r²SCAN gives K3CuSb2 in P21 (no spin) a crystal density of 3.34 g cm⁻³ and a cohesive energy of 2.35 eV atom⁻¹.

r²SCAN predicts that MnN₂Sc in P4/mmm has a crystal density of 5.10 g cm⁻³, a decomposition energy (negative if stable) of 47 meV per atom, a cohesive energy of 5.54 eV atom⁻¹ and a N(E_F) of 0.14 per eV per atom.

r2SCAN+U predicts that AcFeO₆SrTa in P2₁ has a crystal density of 8.07 g cm⁻³.

GGA-PBEsol gives MnN₄Ti₃ in Pm3̄m a crystal density of 5.79 g cm⁻³, a decomposition energy (negative if stable) of 22 meV per atom and a N(E_F) of 0.39 per eV per atom.

r²SCAN predicts that N₂S₃Sr₂Zr₂ in C2/m has a crystal density of 4.14 g cm⁻³, a decomposition energy (negative if stable) of 171 meV per atom and a cohesive energy of 5.74 eV atom⁻¹.

r2SCAN+U gives CoMg₁₁Mo₁₂O₄₈ in C2 a crystal density of 1.44 g cm⁻³ and a decomposition energy (negative if stable) of 84 meV per atom.

r2SCAN+rVV10 gives MgGeAs2 in I-42d a crystal density of 4.20 g cm⁻³, a decomposition energy (negative if stable) of 13 meV per atom and a cohesive energy of 3.35 eV atom⁻¹.

r²SCAN gives In₂MgSb₂Sn₂ in R3̄m a crystal density of 5.50 g cm⁻³, a decomposition energy (negative if stable) of 73 meV per atom, a cohesive energy of 2.72 eV atom⁻¹ and a N(E_F) of 0.15 per eV per atom.

r2SCAN+U predicts that LuNiO₂ in I4₁/amd has a crystal density of 8.90 g cm⁻³ and a decomposition energy (negative if stable) of 328 meV per atom.

r²SCAN gives Na₂Se₈Ti₅ in C2/m a crystal density of 4.83 g cm⁻³, a cohesive energy of 4.39 eV atom⁻¹ and a N(E_F) of 0.329 per eV per atom.

r²SCAN predicts that ReMnGe2 in P63/mmc has a crystal density of 10.75 g cm⁻³, a decomposition energy (negative if stable) of 151 meV per atom, a cohesive energy of 4.56 eV atom⁻¹ and a N(E_F) of 0.42 per eV per atom.

r2SCANh gives Be₄Ga₂Ge₃N₁₀Si in P2 a crystal density of 4.96 g cm⁻³.

rev-vdW-DF2 gives ClF·HF in P21 a crystal density of 2.12 g cm⁻³ and a decomposition energy (negative if stable) of 38 meV per atom.

r2SCAN+U predicts that CrO₅Si₂ in C2/m has a crystal density of 2.77 g cm⁻³ and a decomposition energy (negative if stable) of 101 meV per atom.

r2SCAN+rVV10 gives O₂Pb₃ in Pbcm a crystal density of 10.08 g cm⁻³ and a decomposition energy (negative if stable) of 19 meV per atom.

r²SCAN gives Th5CdAlAs3 in Amm2 a crystal density of 9.09 g cm⁻³, a decomposition energy (negative if stable) of 76 meV per atom, a cohesive energy of 5.29 eV atom⁻¹ and a N(E_F) of 0.78 per eV per atom.